{"compound": "In4SSe5", "system": "2D form", "method": "rVV10", "calculated band gap [eV]": 0.4}
{"compound": "rhombohedral MgCdSe2", "space_group": "R3m", "system": "cell parameters taken from MgCdS2", "method": "HSE06@PBE", "calculated band gap [eV]": 2.5}